crystal	symmetry	theory	result
Mo₂IrNiSi₂	F4̄3m	r2SCAN	mass density 8.971 g/cm3; average nearest-neighbor distance 2.409 angstrom; unit-cell edge length a 11.39 angstrom; mean bond length between the Ir site and its 8 nearest neighbours 2.521 angstrom
Sr₂Ba₂SiGe	Imma	PBEsol	mass density 4.308 g/cm3; average nearest-neighbor distance 3.141 angstrom; unit-cell edge length a 7.120 angstrom; cell parameter along the b axis 7.122 angstrom; lattice parameter c 16.74 angstrom; mean bond length between the Ba site and its 4 nearest neighbours 3.299 angstrom